{"compound": "MnGaAl2", "space_group": "I4/mmm", "system": "(100) surface, 3.7 Å film", "method": "SOGGA", "density of states within about 0.2 eV of the Fermi level [states/eV per atom]": 0.787, "spin polarisation near the Fermi level [%]": -70.23, "largest spin moment on one atom [μB]": 1.406}
{"compound": "Ta3Te2", "space_group": "I4/mmm", "method": "DFT-LDA", "density of states within about 0.2 eV of the Fermi level [states/eV per atom]": 0.484}
{"compound": "Co2PdNi4", "space_group": "R-3m", "system": "(11-20) surface, 3.8 Å film", "method": "r2SCAN+rVV10", "density of states within about 0.2 eV of the Fermi level [states/eV per atom]": 1.004, "spin polarisation near the Fermi level [%]": -66.66, "largest spin moment on one atom [μB]": 2.158}
{"compound": "Au3In5Sb(010)", "space_group": "#44", "system": "13.9 Å thick layer", "method": "HSE", "density of states within about 0.2 eV of the Fermi level [states/eV per atom]": 0.314}
{"compound": "Zr3CuAl3Si2(10-10)", "space_group": "#189", "system": "11.6 Å thick layer", "method": "GGA-PBEsol", "density of states within about 0.2 eV of the Fermi level [states/eV per atom]": 0.542}
{"compound": "η-AuSn4", "space_group": "Ccce", "system": "(100) surface, 13.1 Å film", "method": "HSE", "remark": "doubtful: the k-mesh, or the interpolation on it, may be too coarse", "density of states within about 0.2 eV of the Fermi level [states/eV per atom]": 0.446}
{"compound": "NbFeP(010)", "space_group": "#62", "system": "3.6 Å thick layer", "method": "GGA-PBEsol", "density of states within about 0.2 eV of the Fermi level [states/eV per atom]": 0.994, "spin polarisation near the Fermi level [%]": -29.24, "largest spin moment on one atom [μB]": 0.895}
{"compound": "NbWMo3", "space_group": "I4mm", "system": "(110) surface, 4.5 Å film", "method": "r²SCAN", "density of states within about 0.2 eV of the Fermi level [states/eV per atom]": 1.031}